When InAl2P2N in P3m1 is calculated with DFT-PBEsol (remark: doubtful: the cell is unstable against strain in DFT), the elastic tensor component C$_{11}$ is 94.01 GPa, the elastic tensor component C$_{12}$ is 99.31 GPa, the elastic tensor component C$_{13}$ is 63.76 GPa, the elastic tensor component C$_{33}$ is 195.5 GPa and the elastic tensor component C$_{44}$ is 33.75 GPa.